Compound & Case & Functional & Remark & net Bader charge of the ruthenium atom in the ground state [e] & Bader atomic charge q(Ru) in the core-hole final state, hole charge counted [e] \\
\hline
bare Ru(0001) & surface Ru atom (bonded to 9 Ru, and to F and Mo of the adsorbate; level with the adsorbate-free surface's top heavy atom) beside intact adsorbed MoF6, coverage 0.99 per nm² & r2SCAN on r2SCAN+rVV10 geometries & at best metastable, as a reacted form is lower & 0.11 & -0.19 \\